harmonic transition-state theory on RPBE//rev-vdW-DF2 predicts that bond scission in SiBrI2* yielding SiBrI* + I* on Si-terminated HfSi(210) (axes chosen so that b < c < a) has a log10 of the forward rate constant in s⁻¹ (200 °C) of 11.9, a log10 of the forward rate constant in s⁻¹ (300 °C) of 12.0, a log10 of the forward rate constant in s⁻¹ (400 °C) of 12.1 and a log10 of the backward rate constant in s⁻¹ (300 °C, per site at unit coverages) of 9.2.
LDA on rescaled PBEsol geometries predicts that the crystal surface cut parallel to the (7 11 9) plane of cubic TiN (No. 225) (unreconstructed, vicinal to N-terminated (111), second-lowest-energy step-edge termination (PBEsol, midway chemical potentials), least-coordinated atom N with 2 neighbours, stoichiometric) (remark: not checked against measurements; may include a rearrangement that the flat terrace's cell can't make) has a surface energy (chemical potentials midway between the pure elements' limits) of 4.38 J/m².